- InAl3P4 in P-43m, point defect Mo(i), chemically ordered alloy: DFT-HSE06 (remark: a lower state may be missing; less sure for a partly filled d or f shell; the host's gap may be too narrow; this method missed its lab check) E(2+/+) - E_VBM 0.63 eV, E_CBM - E(2+/+) 1.77 eV, E(+/0) - E_VBM 1.27 eV, donor ionization energy (+/0) 1.13 eV
- GaAl7N8 in Cm, vanadium (V, which isn't a vacancy) on Ga's site, an ordered alloy: r²SCAN with HSE06 band edges (remark: less sure for a partly filled d or f shell; the host's gap may be too narrow; this method missed its lab check) E(2+/+) - E_VBM 1.70 eV, E_CBM - E(2+/+) 3.53 eV, E(+/0) - E_VBM 2.56 eV, donor ionization energy (+/0) 2.67 eV, acceptor ionization energy (0/−) 4.76 eV, E_CBM - E(0/−) 0.47 eV
- low quartz (SiO2), C(O)-Na(i), most favourable atomic arrangement for each defect charge: DD-r²SCAN (remark: not checked against measurements) acceptor ionization energy (0/−) 6.23 eV, pressure coefficient of ε(0/-1) − E_V 10 meV/GPa, d[E_C − ε(0/-1)]/dP 119 meV/GPa
- rutile TiO2, point defect Pt(Ti), total magnetic moment 0 μB for q = 0 and 1 μB for q = -1: DD-r²SCAN (remark: depends on the cell's size) acceptor ionization energy (0/−) 2.85 eV, E_CBM - E(0/−) 0.63 eV
- Mg3CdTe4 in P-43m, point defect Gd(Mg), chemically ordered alloy: DD-RSH-CAM (remark: the carriers may be the host's own; spin-orbit coupling matters here, and is left out; this method missed its lab check; 4f levels left out) E(+/−) - E_VBM 2.92 eV, E_CBM - E(+/−) 0.43 eV
- normal spinel MgAl2O4, point defect W(Al): DD-RSH-CAM (remark: spin-orbit coupling matters here, and is left out; less sure for a partly filled d or f shell; the host's gap may be too wide) acceptor ionization energy (0/−) 8.30 eV, E_CBM - E(0/−) 0.94 eV
- sapphire (Al2O3), point defect Ti(i): DFT-HSE06 (remark: a lower state may be missing; less sure for a partly filled d or f shell; a charge may not be stable; the host's gap may be too narrow; this method missed its lab check) E(2−/4−) - E_VBM 7.94 eV, E_CBM - E(2−/4−) 0.18 eV
- ZnTe in F-43m, point defect H(i), total magnetic moment 0 μB for q = +1 and 1 μB for q = 0: DD-r²SCAN (remark: one charge is never the lowest (negative U)) E(+/0) - E_VBM 1.61 eV, donor ionization energy (+/0) 0.88 eV
- an extra Co atom in amorphous SnO2, mean over cells' lowest sites: HSE06 on r²SCAN geometries (remark: not checked against measurements; a learned potential made the glass) E(3+/2+) - E_VBM 0.92 eV
- an extra Sr atom in phosphosilicate glass with one P to eight Si, mean over cells' lowest sites: DFT-r2SCAN (remark: not checked against measurements; the glass is a bond-switching model; a charge between them is left out, as it didn't stay on the guest) E(2+/0) - E_VBM 3.31 eV
- wurtzite GaN in P63mc, F(N)-Sc(Ga), total magnetic moment 0 μB for q = +2 and 1 μB for q = +1: DFT-r2SCAN (remark: one charge is never the lowest (negative U); this method missed its lab check) E(2+/+) - E_VBM 2.12 eV, E_CBM - E(2+/+) 0.24 eV
- rhombohedral LaAlO3 in R-3c, point defect Ru(i): r²SCAN with HSE06 band edges (remark: a lower state may be missing; less sure for a partly filled d or f shell; r2SCAN misplaces the host's 4f levels; an unsure finite-size correction; the host's gap may be too narrow) E(4+/3+) - E_VBM 0.60 eV, E_CBM - E(4+/3+) 4.72 eV